Calculated properties

crystal; case; theory; remark; shortest bond length Cu-Cu [Å]; longest bond length Cu-Cu [Å]; bond length Cu-Si (to the adsorbate) [Å]
clean Cu(100) surface; "surface Cu atom (bonded to 8 Cu, and to Si of the adsorbate; level with the adsorbate-free surface's top heavy atom) beside reacted SiH2I2 (split into SiH2 (on Cu) and 2 × I (on Cu)), coverage 0.99 per nm²"; r2SCAN+rVV10; other products may be lower; 2.49; 2.53; 2.33